{"formula": "C15 W₂Zr", "measured": "density 14.31 g/cm³ (Cu2Mg type), a = 7.625 Å (cubic)", "xc": "PBEsol", "D_calc [g/cm3]": 14.00, "avg. NN distance rNN [angstrom]": 2.834, "length of lattice vector a [angstrom]": 7.579, "average nearest-neighbor distance at the 6-coordinate W site [angstrom]": 2.680}
{"formula": "C₂Ti", "sg": "P6/mmm, No. 191", "xc": "PBEsol", "D_calc [g/cm3]": 5.169, "avg. NN distance rNN [angstrom]": 1.835, "length of lattice vector a [angstrom]": 2.662, "c-axis length [angstrom]": 3.763, "average nearest-neighbor distance at the 3-coordinate C site [angstrom]": 1.537}
{"formula": "BeH₂", "sg": "P4₂/mnm, No. 136", "measured": "BeH2 (amorphous): density 0.65 g/cm³ (298 K)", "xc": "PBEsol", "D_calc [g/cm3]": 1.098, "avg. NN distance rNN [angstrom]": 1.566, "length of lattice vector a [angstrom]": 3.807, "c-axis length [angstrom]": 2.303, "average nearest-neighbor distance at the 6-coordinate Be site [angstrom]": 1.587}
{"formula": "LiGaO2", "sg": "I41/amd", "measured": "LiGaO2 (phase not stated): density 4187 kg/m³ (single crystal, orthorhombic 2mm)", "xc": "PBEsol", "D_calc [g/cm3]": 5.184, "avg. NN distance rNN [angstrom]": 1.970, "length of lattice vector a [angstrom]": 4.044, "c-axis length [angstrom]": 8.515, "average nearest-neighbor distance at the 6-coordinate Ga site [angstrom]": 2.003}
{"formula": "GeSn", "sg": "Pmma, No. 51", "xc": "r2SCAN", "D_calc [g/cm3]": 5.506, "avg. NN distance rNN [angstrom]": 2.599, "length of lattice vector a [angstrom]": 4.314, "lattice constant b [angstrom]": 4.338, "c-axis length [angstrom]": 6.168, "average nearest-neighbor distance at the 4-coordinate Sn site [angstrom]": 2.719}
{"formula": "L12 AlCu3", "sg": "Pm-3m", "xc": "PBEsol", "D_calc [g/cm3]": 7.514, "avg. NN distance rNN [angstrom]": 2.571, "length of lattice vector a [angstrom]": 3.636, "average distance between Cu and its 12 nearest neighbours [angstrom]": 2.571, "average distance between Al and its 12 nearest neighbours [angstrom]": 2.571}
{"formula": "InAl2N3", "sg": "I-4m2", "xc": "PBEsol", "D_calc [g/cm3]": 4.879, "avg. NN distance rNN [angstrom]": 1.947, "length of lattice vector a [angstrom]": 3.232, "c-axis length [angstrom]": 13.74, "average nearest-neighbor distance at the 4-coordinate In site [angstrom]": 2.127}
{"formula": "TiCl2", "sg": "Fm-3m", "measured": "TiCl2 (P-3m1): density 3.13 g/cm³ (298 K)", "xc": "r2SCAN", "D_calc [g/cm3]": 3.203, "avg. NN distance rNN [angstrom]": 2.714, "length of lattice vector a [angstrom]": 6.269, "average nearest-neighbor distance at the 10-coordinate Cl site [angstrom]": 2.966}
{"formula": "Hf₂Si", "sg": "I4/mcm, No. 140", "measured": "density 11.7 g/cm³ (C16, X-ray density), a = 6.48, c = 5.21 Å (tetragonal)", "xc": "PBEsol", "D_calc [g/cm3]": 11.74, "avg. NN distance rNN [angstrom]": 2.705, "length of lattice vector a [angstrom]": 6.509, "c-axis length [angstrom]": 5.140, "average nearest-neighbor distance at the 10-coordinate Si site [angstrom]": 2.732}
{"formula": "AlCu", "sg": "P4/mmm, No. 123", "measured": "AlCu (η, C2/m): density 5.31 g/cm³", "xc": "r2SCAN", "D_calc [g/cm3]": 5.789, "avg. NN distance rNN [angstrom]": 2.573, "length of lattice vector a [angstrom]": 2.848, "c-axis length [angstrom]": 3.202, "average nearest-neighbor distance at the 12-coordinate Al site [angstrom]": 2.664}
{"formula": "TeS3", "sg": "R-3c", "xc": "r2SCAN", "D_calc [g/cm3]": 4.302, "avg. NN distance rNN [angstrom]": 2.655, "length of lattice vector a [angstrom]": 6.704, "average nearest-neighbor distance at the 2-coordinate S site [angstrom]": 2.655}
{"formula": "CuRh3", "sg": "Pm-3m", "xc": "PBEsol", "D_calc [g/cm3]": 11.79, "avg. NN distance rNN [angstrom]": 2.647, "length of lattice vector a [angstrom]": 3.743, "average distance between Rh and its 12 nearest neighbours [angstrom]": 2.647, "average distance between Cu and its 12 nearest neighbours [angstrom]": 2.647}